First-principles data

Crystal & Symmetry & System & Method & Remark & Result \\
\hline
InO$_4$Ta(001) surface & C2/m & 19.9-Å-thick slab & HSEsol & - & E$_{vac}$ − E$_{VBM}$ 9.4 eV \\
BiSSbSeTe & C2/m & - & OFR2 & doubtful: it includes the strain energy of another functional's geometry & mixing enthalpy with respect to C2/m Sb$_2$SSeTe and C2/m Bi$_2$SSeTe -6.066 meV per atom \\
rock-salt TiN & Fm-3m & Na substituting for Ti, 1 in 27 & AM05 & doubtful: it includes the strain energy of another functional's geometry & substitution energy E$_{sub}$ 3.6 eV \\
TaFe2Al & P4/mmm & neutral Fe vacancy, 32-atom cell & r2SCAN & - & average outward movement of the atoms coordinating the defect site -0.021 Å; maximum atomic displacement in the host lattice 0.073 Å \\
CSi$_5$ & P2/m & neutral interstitial helium atom, 24-atom supercell, C-rich conditions & PBEsol & - & defect formation energy 1.2 eV \\
TaNi6In & P4/mmm & neutral Ni vacancy (next to 4 In and 8 Ni), 32-atom cell, from the pure elements & BEEF-vdW & doubtful: it includes the strain energy of another functional's geometry & defect formation energy 0.8 eV \\
AlICl6 & P21 & point defect Te_I, 1 in 6 & HSE06+D3(BJ) & doubtful: it includes the strain energy of another functional's geometry & substitution energy E$_{sub}$ -0.6 eV \\
CdO(101) surface & I4/m & 10.4-Å-thick slab & HSE06 & - & EA 4.3 eV \\
Au$_3$GeSc$_4$(10$\bar{1}$0) surface & R$\bar{3}$m & 4.1-Å-thick slab & PET-MAD-S 1.6 (machine-learned potential) & - & specific surface energy 1.3 J/m^2 \\
ZrSnSe4 & - & Ga substituting for Sn in a sheet, 16.7% Ga & r2SCAN & - & DOS within ~0.4 eV of E$_F$ 0.329 states/eV per atom \\
BrFOSn$_2$ & Cmme & - & MS-B86bl & - & electron effective mass m* 0.33 m₀ \\
Au$_3$Ca$_2$Sr(101) surface & P4/mmm & 10.3-Å-thick slab & r2SCAN & - & computed band gap 0.0 eV \\
N$_2$PW$_3$ & R32 & - & RPA@r2SCAN & doubtful: it includes the strain energy of another functional's geometry & formation enthalpy 0.1 eV/atom \\
Cl$_6$H$_3$KNa$_2$ & C2/m & - & PBEsol & - & atomic volume 25 Å³/atom \\
CaZrP & P4/nmm & (100) surface, 10.2 Å film & PBEsol & - & WF 3.4 eV \\
AlGaIr$_2$Zr$_2$ & Amm2 & - & r2SCAN & - & DOS within ~0.4 eV of E$_F$ 0.603 states/eV per atom \\